First-principles data

Compound  System  Method  Remark  Result
single oxygen vacancy near the interface between (100)-oriented orthorhombic HfO2 and the amorphous SiO2 beneath it  4.5 Å from interface 2 on the orthorhombic HfO2 side, site coordinated by 3 Hf  r2SCAN meta-GGA  one site in one model; a metastable level in HSE06; the same calculation in HSE06 missed its lab check  Et − EV (0/-1, o-HfO2) 4.47 eV; Et − EV (-1/-2, o-HfO2) 4.52 eV
single oxygen vacancy near the interface between (100)-oriented orthorhombic HfO2 and the amorphous Al2O3 beneath it  2.1 Å from interface 2 on the orthorhombic HfO2 side, site coordinated by 3 Hf  TASK  one site in one model; the same calculation in HSE06 missed its lab check  Et − EV (+2/+1, o-HfO2) 3.11 eV; Et − EV (+1/0, o-HfO2) 3.62 eV; Et − EV (0/-2, o-HfO2) 4.91 eV